Calculated properties

r2SCAN meta-GGA gives Li4Cu3 (P6/mmm) a crystal density of 3.66 g/cm^3, an energy above the lowest-energy combination of other phases of 15 meV atom⁻¹, an atomization energy per atom of 2.58 eV/atom and a D(EF) of 0.32 per eV per atom.

r2SCAN+U gives ZrTi2O3 (P-62m, No. 189) a crystal density of 5.79 g/cm^3, an energy above the lowest-energy combination of other phases of 77 meV atom⁻¹ and a D(EF) of 0.06 per eV per atom.

r2SCAN meta-GGA predicts that Sc2O2Te (P21/m, No. 11) has a crystal density of 4.85 g/cm^3 and an atomization energy per atom of 6.26 eV/atom.

r2SCAN+U predicts that Ba8Sr2Mg2Ga2OsTa2W3O30 (Immm, No. 71) has a crystal density of 7.73 g/cm^3 and an energy above the lowest-energy combination of other phases of 56 meV atom⁻¹.

r2SCAN meta-GGA gives YScAl2O6 (P-3m1, No. 164) a crystal density of 4.28 g/cm^3 and an atomization energy per atom of 6.75 eV/atom.

r2SCAN meta-GGA predicts that MgCuAs (P4/nmm, No. 129) has a crystal density of 5.50 g/cm^3, an energy above the lowest-energy combination of other phases of 22 meV atom⁻¹ and an atomization energy per atom of 3.25 eV/atom.

r2SCAN+rVV10 predicts that ZnIn3AsS4 (P1) has a crystal density of 4.52 g/cm^3, an energy above the lowest-energy combination of other phases of 43 meV atom⁻¹ and an atomization energy per atom of 3.47 eV/atom.

r2SCAN meta-GGA predicts that K4ZrTe4 (P21/c) has a crystal density of 3.17 g/cm^3, an energy above the lowest-energy combination of other phases of 10 meV atom⁻¹ and an atomization energy per atom of 3.26 eV/atom.